Formula  Symmetry  Case  Theory  Remark  Result
a free-standing (101) film of 6 cation layers cut from rutile (P42/mnm) TiO2  -  2×1 cell, with 7 H2O taken up on each face per 50 Å² cell  r2SCAN+rVV10  this method missed its lab check  surface energy γ (mean of both faces, relative to the crystal and free H2O at 0 K) -0.98 J m-2; adsorption energy per H2O relative to the bare film (negative if favorable) -1.088 eV
the aqueous cleavage of the B-N bond of B(OH)2-NHSiH3 (a cluster model of SiBN) by OH⁻  -  3 further explicit waters, etchant at 1 mol/L, associative path  B3LYP-D4/C-PCM  this method missed its lab check  G(top) − G(bottom) at 25 °C for the two points that set the ωB97M-V barrier 62.2 kJ/mol
amorphous In-Ga-Zn oxide (In:Ga:Zn = 2:2:1)  -  O atom (bonded to 2 In, 1 Ga and 1 Zn; 2.51 Å from the defect) at interstitial H (charge -1; as H on metal; nearest metals In at 1.9 Å, In at 2.0 Å, Ga at 2.8 Å, Ga at 3.0 Å and In at 3.3 Å)  LAK on r2SCAN geometries  such values missed their lab check; a learned potential made the glass; usually not the lowest form at this charge  C_Q(¹⁷O) 2.17 MHz
amorphous In-Ga-Zn oxide (In:Ga:Zn = 5:1:3)  -  In atom (bonded to 6 O; to 5 O without the defect; 3.40 Å from the defect) at interstitial H (charge -1; as H on metal; nearest metals In at 1.8 Å, Ga at 2.0 Å, Ga at 2.6 Å, Zn at 2.8 Å and In at 3.4 Å)  r2SCAN  not checked against measurements; a learned potential made the glass; usually not the lowest form at this charge; without the cell's charged background, about 0.2 eV higher per unit of positive charge; with the core hole its sign may differ  In 1s binding energy shift in the initial-state approximation, relative to the In mean in the pristine film 0.16 eV; defect-induced initial-state shift in the In 1s binding energy of the same atom 0.00 eV
H-terminated Si(001)-(2×1) with one subsurface Ge atom directly below the reaction site  -  reaction Si3H8(g) + H* → SiH3* + Si2H6(g) (exchange with a surface group; the molecule's Si atom gives one of its own H atoms to the leaving group, and takes the surface's) at a surface Si atom, 2.36 nm² surface cell  transition-state theory on rev-vdW-DF2//r2SCAN+rVV10  not checked against measurements; a higher saddle may lie on the way; a lower path may exist  log10 of the rate in s⁻¹ per unoccupied site for gas-phase reactant at 1 Torr crossing the barrier at 400 °C -9.0; log10 of the rate in s⁻¹ per unoccupied site for gas-phase reactant at 1 Torr crossing the barrier at 600 °C -6.6; log10 of the rate in s⁻¹ per unoccupied site for gas-phase reactant at 1 Torr crossing the barrier at 800 °C -5.1; log10 of the rate in s⁻¹ per unoccupied site for gas-phase reactant at 1 Torr crossing the barrier at 1000 °C -4.0; log10[k(400 °C)/s⁻¹], starting from the adsorbed state -0.1; log10[k(600 °C)/s⁻¹], starting from the adsorbed state 2.8
Mg-doped wurtzite Al0.75Sc0.25N with 12.5% cation substitution and compensating N vacancies on 4.17% of N sites  -  zero external stress, random alloy modelled by one Al30Sc12Mg6N46 SQS  r2SCAN+rVV10  -  open-circuit LA velocity along c, vL^D 8.62 km/s
NH2(ads) → NH(ads) + H(ads) on Ir(111) with a preadsorbed NH density of 7.8 nm⁻²  -  surface cell area 1.03 nm²  rev-vdW-DF2  not checked against measurements  reaction energy E_rxn, non-interacting separate adsorbates 0.38 eV
an isolated pair of neutral Fe and Lu atoms  -  lowest electronic state found, spin-unrestricted  scalar-relativistic CCSD(T)  unlike r2SCAN's  twice the total spin projection (2S_z) at 0.3 Å 1
hafnon (HfSiO4)  -  Mn-for-Hf substitution (Mn_Hf), lowest-energy structure taken separately for each charge  HSE06  the supercell may bias an open shell's anisotropy; not checked against measurements  rate of change of formation energy with (001) in-plane biaxial tensile strain at charge 0 232 meV/%; strain derivative of the defect formation energy for uniaxial stress along [100] (tensile strain positive), charge state 0, minimum over defect orientations 109 meV/%; rate of change of the formation energy with uniaxial-stress tensile strain along [100], q = 0, highest value over orientations 112 meV/%
hydroxylated monoclinic ZrO2(-111), with 4.5 bridging OH per nm²  -  reaction O-H* + HfCl4 → O-HfCl3* + HCl at a full inhibitor layer of acetylacetone (enol) (bound by Hacac + OH* → C5H7O2* + H2O; 3.0 per nm²), less one molecule per cell,, 1.33 nm² cell  r2SCAN+rVV10  not checked against measurements; the reference layer relaxed to a lower form  net reaction energy with reactants and products at infinite separation -1.08 eV
α-quartz SiO2  -  P-for-Si substitution paired with a vacancy on the O sublattice (P_Si–V_O), total spin moment of 0 μB in the +1 charge state and 1 μB in the 0 charge state, with a metastable structure in the 0 charge state  DD-r2SCAN  one vibration describes it poorly; such values missed their lab check  electron–phonon coupling strength (Huang–Rhys factor) in charge state +1, from the geometry of charge state 0 97; effective phonon energy ħΩ in charge state +1, along the +1/0 configuration coordinate 22 meV; electron–phonon coupling strength (Huang–Rhys factor) in charge state 0, from the geometry of charge state +1 100; effective phonon energy ħΩ in charge state 0, along the +1/0 configuration coordinate 22 meV; emission linewidth at 0 K for hole capture by the 0 charge state 0.64 eV
Si(100)-(2×1), with one H on each dimer atom  -  reaction Si-H* + MoO2Cl2 → Si-Cl* + MoHO2Cl at a full inhibitor layer of butylphosphonic acid (bound by BuPO3H2 + H* → PC4H10O3* + H2; 5.1 per nm²), less one molecule per cell,, 1.18 nm² cell, gas at 10 Pa  transition-state theory on rev-vdW-DF2//r2SCAN+rVV10  not checked against measurements; with estimated vibrations  activation energy from the local Arrhenius slope for gaseous product desorption at 400 °C 0.90 eV; log10(k_des/s⁻¹) of the gaseous product at 400 °C 10.0
the reaction CH2CH2OH* → CH2CHOH* + H* on W(110)  -  -  optB88-vdW//rev-vdW-DF2  the same calculation in rev-vdW-DF2 missed its lab check  Ea from the adsorbed reactant 0.50 eV
the aqueous cleavage of the B-N bond of B(OH)2-NHBH2 (a cluster model of boron nitride) by F⁻  -  3 further explicit waters, etchant at 1 mol/L, associative path  DLPNO-CCSD(T)/CBS//B3LYP-D4 plus ωB97M-V/SMD solvation  this method missed its lab check; the change with temperature is unreliable  lg(k/s⁻¹) per bond from Eyring theory at 80 °C and c(etchant) = 1 mol/L -6.4
Sc2Ir  Fd-3m  r2SCAN structure  r2SCAN + Boltzmann transport with a constant mean free path  this method missed its lab check  nH(295 K) from the magnitude of the mean Hall coefficient 1.02 ×10²² cm⁻³; Hall mobility at 295 K divided by the mean free path in nm 2.07 cm2/V·s
amorphous mixed oxide of indium, gallium and zinc in the atomic proportions 1:2:1  -  O atom (bonded to 2 Ga and 1 Zn at 1.83 to 1.95 Å), quenched structure 2, no defects  r2SCAN  such values missed their lab check; a learned potential made the glass  C_Q(¹⁷O) 3.88 MHz; η (EFG) 0.49